DFT results

According to PET-MAD-S 1.6+D3(BJ) (machine-learned potential), Zn3Be2S5 [R3m, rhombohedral] has a minimum optical phonon frequency ω_min at the Γ point (imaginary modes negative) of 56.75 1/cm.

At the PET-OMat-S (machine-learned potential) level, BiCo2MgO6 [R3, rhombohedral] shows a minimum optical phonon frequency ω_min at the Γ point (imaginary modes negative) of 136.3 1/cm.

At the MACE-MPA-0 (machine-learned potential) level, Pb2TiCaO6 [P4mm, tetragonal] shows a minimum optical phonon frequency ω_min at the Γ point (imaginary modes negative) of -48.07 1/cm.

According to MACE-MPA-0 (machine-learned potential), distorted-rutile NbO2 [I41/a, tetragonal] (-1% isotropic strain within the (001) plane) has a minimum optical phonon frequency ω_min at the Γ point (imaginary modes negative) of 66.98 1/cm.